formula, system, functional, remark, result
decomposition of chemisorbed or physisorbed CH2CH to surface-bound CH2C and H on Al/Ru-terminated RuAl(110), -, RPBE//rev-vdW-DF2, not checked against measurements, "reaction energy relative to isolated adsorbed species, without coadsorbate interactions -0.34 eV"
reaction Hf(N(CH3)2)(Cp)* → Hf(Cp)* + N(CH3)2* on Hf/N-terminated HfN(100), -, r2SCAN+rVV10//rev-vdW-DF2, this method puts whole depositions too far uphill, "reaction energy relative to isolated adsorbed species, without coadsorbate interactions 1.08 eV"
splitting of OC(O)CC(O)O* into co-products CC(O)O* and CO2* on the (111) face of platinum, -, r2SCAN+rVV10//rev-vdW-DF2, not checked against measurements, "reaction energy relative to isolated adsorbed species, without coadsorbate interactions -0.86 eV"
the reaction HCHO* → CH2* + O* on Ir(111) precovered with 2.5 Me-amd per nm², "1.61 nm² cell, Me-amd: N,N'-dimethylacetamidinate", optB88-vdW//rev-vdW-DF2, not checked against measurements, "reaction energy relative to isolated adsorbed species, without coadsorbate interactions 0.00 eV"
*Al(C2H5)2 + *Ti(CH3)Cl3 → *Al(C2H5)2Cl + *Ti(CH3)Cl2 on Al-terminated Al3Ti(110), -, rev-vdW-DF2, this method puts whole depositions too far uphill, "reaction energy relative to isolated adsorbed species, without coadsorbate interactions 0.38 eV"
reaction Ru(Me-amd)2(CO)2* + H* → Ru(Me-amd)(CO)2* + HMe-amd* on Ru(0001), "HMe-amd: N,N'-dimethylacetamidine, Me-amd: N,N'-dimethylacetamidinate", RPBE//rev-vdW-DF2, this method puts whole depositions too far uphill; a ligand is bound by another atom than usual, "reaction energy relative to isolated adsorbed species, without coadsorbate interactions -0.35 eV"
ZrCpCl3* + AlH3* → ZrCpCl2* + AlH3Cl* over the Al-terminated D0₂₃-ZrAl3(110) slab, -, optB88-vdW//rev-vdW-DF2, this method puts whole depositions too far uphill, "reaction energy relative to isolated adsorbed species, without coadsorbate interactions -0.11 eV"
CHCCHCHCHCC* + O* → CCCHCHCHCC* + OH* on Rh(100), -, r2SCAN+rVV10//rev-vdW-DF2, not checked against measurements, "reaction energy relative to isolated adsorbed species, without coadsorbate interactions 0.21 eV"
otherwise H-covered diamond(001)-2×1, "reaction C2H5* → H* + C2H4(g) (β-hydride elimination; the group's β H atom goes to the C atom that bore the alkyl) at the two atoms of one dimer (C-C2H5 and C-H), 1.01 nm² surface cell", rev-vdW-DF2//r2SCAN+rVV10, not checked against measurements, reaction energy to the separated products 0.92 eV
CHCHCH* dissociation to C2H2* + CH* on NiAl(100)-Al, -, RPBE//rev-vdW-DF2, not checked against measurements, "reaction energy relative to isolated adsorbed species, without coadsorbate interactions 0.27 eV"
the reaction SiBr3N(CH3)2* → N(CH3)2* + SiBr3* on Si-terminated Mo5Si3(110), -, RPBE//rev-vdW-DF2, not checked against measurements, "reaction energy relative to isolated adsorbed species, without coadsorbate interactions -0.31 eV"
amorphous Ta2O5 with 4.7 OH per nm², "reaction O-H* + O-HfCl3* → (O)2HfCl2* + HCl (later ligand exchange; following O-H* + HfCl4 → O-HfCl3* + HCl; the grafted Hf is bonded to two O and one OH of the surface), 1.27 nm² cell", RPBE//r2SCAN+rVV10, not checked against measurements; may be largely strain; one patch of a glass that a learned potential made, "reaction energy to the separated products 0.18 eV; reaction energy to the adsorbed products, before desorption 0.35 eV; desorption energy of the gas-phase product -0.17 eV"
the reaction SiClF3* → SiF3* + Cl* on Si/Ti-terminated Ti5Si3(0001), -, r2SCAN+rVV10//rev-vdW-DF2, "not checked against measurements; run without spin, with rev-vdW-DF2's change with spin added; the program warned about an electronic state", "reaction energy relative to isolated adsorbed species, without coadsorbate interactions -1.84 eV"
porous organosilicate glass (SiCOH) with a CH3:Si ratio of 2:3 (Si27C18O45H54 model), "reaction Si-CH3 + CH3OH → Si-OCH3 + CH4 of one molecule with one Si-CH3 bond, site selected as typical, Si–C distance 1.84 Å, first shell of 3 O and 1 C for the attacked Si, 3 H and 1 Si for the leaving C, Si–C–neighbor angles 109°, 111°, 112°", rev-vdW-DF2 on r2SCAN+rVV10 geometries, the same calculation in r2SCAN+rVV10 missed its lab check on reaction energies; the glass is a bond-switching model, overall reaction energy from the separated molecule and glass to the reacted glass and gaseous by-product (negative if exothermic) -1.17 eV
reaction Si2Cl6* → 2 SiCl3* on Sc/Si-terminated ScSi(010) (axes c < a < b), -, r2SCAN+rVV10//rev-vdW-DF2, not checked against measurements, "reaction energy relative to isolated adsorbed species, without coadsorbate interactions -0.78 eV"
"GaN(0001), with three Cl for every four top Ga atoms", "ligand transfer Cl* + HCOOH → HCOO* + HCl, which hands HCOO to a top Ga atom (originally bonded to 3 N and 2 Cl), 1.05 nm² cell", ωB97M-V//r2SCAN+rVV10, not checked against measurements; other bonds change too; the polar slab has an unscreened field, "reaction energy from the separated reactants to the adsorbed products, before desorption 0.56 eV"